Calculated properties

## bare CoSi2(111), ending in a Si-Co-Si trilayer, ordered monolayer of the phosphonic acid C18H39O3P (R-PO(OH)2 → RPO3H* + ½ H2, R = octadecyl)
rev-vdW-DF2 results
remark: not checked against measurements; a small difference, which magnifies errors; at one density or more, a proton has passed between the heads, so the equation gives their average form; at one density or more, includes a rearrangement of the surface
differential reaction energy per molecule from 3.28 to 4.10 molecules/nm² (negative = favorable): -4.1 eV

## hafnon (hafnium orthosilicate), complex formed by a Si-on-Hf antisite and the Hf vacancy (SiHf–VHf), charge -1, spin 1/2, about C1 symmetry, nucleus: Si with 4 O at 1.61 to 1.70 Å, 1.7 Å from the atom with the most spin
DD-PBE0 on HSE06 geometries results
Voronoi spin population of the atom: -0.004 electrons

## Ga on Hf's site near the interface of amorphous HfO2 on amorphous In3GaZn2O8, 2.0 Å into the amorphous HfO2 from interface 2, at a site bonded to 7 O
TASK results
remark: one site in one model; involves a charge at which the stack's own anions bond to each other; the same calculation in HSE06 missed its lab check
(+1/-1) charge transition level above the VBM of amorphous In₃GaZn₂O₈: 0.25 eV

## Q³ α-cristobalite SiO₂(101) surface (4.9 SiOH nm⁻²), band of the torsion of OH bonded to B (mixed with the skeletal bend at B bonded to three O; the lower in wavenumber of 2 such; 2 modes per cell) at the reacting site before the step B-O-H* + Hf(NMe2)4 → B-O-Hf(NMe2)3* + HNMe2 (earlier: BCl3 binds at O-H and loses Cl as HCl, then H2O replaces the grafted group's Cl with OH, releasing HCl (twice)), 1.6 nm² cell
rev-vdW-DF2 results
remark: not checked against measurements; less sure, as it couples to atoms that were held
out-of-plane IR intensity per cell: 82 km/mol

## t-phase ZrO₂ (space group P42/nmc) with 6.25 cation% Sr and 6.25 cation% W, stress-free, one quasi-random Zr28Sr2W2O64 cell
r2SCAN+rVV10 results
mean net Bader charge of Sr: 1.60 e
mean net Bader charge of Zr: 2.69 e
mean net Bader charge of W: 3.11 e
mean net Bader charge of O: -1.33 e

## amorphous In-Zn oxide (In:Zn = 2:1), Zn atom (bonded to 5 O at 1.97 to 2.46 Å), defect-free, quenched sample 8
LAK on r2SCAN geometries results
remark: such values missed their lab check; a learned potential made the glass
zinc-67 quadrupolar coupling C_Q: -11.1 MHz

## trigonal tungsten semicarbide in P-31m, N interstitial (Nᵢ), most stable site, N taken from N2 gas
PBEsol on rescaled r2SCAN geometries results
remark: not checked against measurements; the lowest interstitial has a host atom off its site, which may take a high barrier to reach; in the undisturbed crystal it would dissolve less, bind to vacancies more strongly and perhaps move faster
energy of solution ΔE_sol (ZPE not included): 0.60 eV
energy of dissolution (r2SCAN ZPVE included): 0.62 eV

## zincblende aluminum antimonide, As dopant on a Sb site (AsSb), neutral
PBEsol (partly with r2SCAN force constants) + T-matrix results
remark: not checked against measurements
lowest resonant phonon-scattering frequency, sharp or broad, from the scattering phase shifts: 2.8 THz

## H:3C-SiC(001) (2×1 reconstruction), reaction AlCH3(g) + H* → AlH(CH3)* (insertion in a surface bond) at a surface Si atom, 1.52 nm² cell
ωB97M-V//r2SCAN+rVV10 results
remark: not checked against measurements
pre-reaction adsorption energy, negative when bound: -0.39 eV
reaction energy relative to the separated reactants: -1.51 eV

## low-density amorphous InGaZnO₄ (5.24 g/cm³), hydroxyl's O at interstitial H (charge +1)
HSE06 ΔSCF on r2SCAN geometries results
remark: a learned potential made the glass; some sites aren't minima in HSE06; some sites include a lasting rearrangement of the glass
1σ width of the O 1s core-level shift (CLS) distribution for 36 sites: 0.49 eV

## wurtzite zinc(II) oxide in P6₃mc, complex formed by a Cu dopant on a Zn site and a Na dopant on a Zn site (CuZn–NaZn), in its lowest form at each charge
r²SCAN results
remark: not checked against measurements
acceptor level (0/-1) above E_v: 0.46 eV
pressure dependence of the (0/-1) level above E_V, d(E_T − E_V)/dP: -1 meV/GPa
pressure coefficient of E_C − ε(0/-1): 11 meV/GPa

## isolated Co adatom on strained Al(111) (in-plane ε_xx = ε_yy = −1.5%)
r2SCAN+rVV10 results
remark: functionals disagree on its spin
shortest interatomic distance to Al at the top of the lowest hopping barrier: 2.39 angstrom
perpendicular height at the transition state for the most favourable hop, referenced to the clean surface's highest atom: 1.69 angstrom
Hirshfeld spin moment (absolute value) of the diffusing adatom at the top of the lowest hopping barrier: 1.92 μ_B

## ZnO:Ca (8.33 cat%), layered hexagonal structure with the layers fixed flat, clamped to the wurtzite phase's (0001) plane at -2% biaxial strain, one quasi-random Zn44Ca4O48 cell
r2SCAN+rVV10 results
volume per cation: 23.65 Å³
c/a ratio: 1.658
mean of the two in-plane normal stresses (positive in tension): -14.3 GPa

## orthorhombic titanium disilicide in Cmcm, Cr diffusion by exchange with a vacancy, on Ti's site, paired with a vacancy of Ti, axes a < c < b
RPBE on r2SCAN geometries results
m_Cr at the TS: 1.28 μ_B

## thermal ALD of WSi2 on Si-terminated tetragonal WSi2(112) from W(C6H6)2, then SiCl4, then H2, doses: 10 Pa for 2 s then 100 Pa for 10 s then 100 Pa for 10 s, with 5 s purges
a mean-field microkinetic model on r2SCAN+rVV10//rev-vdW-DF2 (worse than guessing on published processes) results
remark: this model missed its lab check; the model has no sink for the precursor's carbon, so any that stays limits growth; some by-products' volatility is assumed; no growth of WSi2; that may be false, as this functional puts deposition too far uphill; the lack of growth may be false, as a ligand can't leave in the model
net areal density of Si atoms added per cycle at 100 °C: 0.00 atoms/nm²
net areal density of W atoms added per cycle at 100 °C: 0.00 atoms/nm²

## cubic boron arsenide in F-43m, O interstitial (Oᵢ), neutral
PBEsol (partly with r2SCAN force constants) + T-matrix results
remark: not checked against measurements; from a small supercell, whose images affect the defect strongly; rough, as an atom is too loosely held to be harmonic
lowest resonant phonon-scattering frequency, sharp or broad, from the scattering phase shifts: 1.3 THz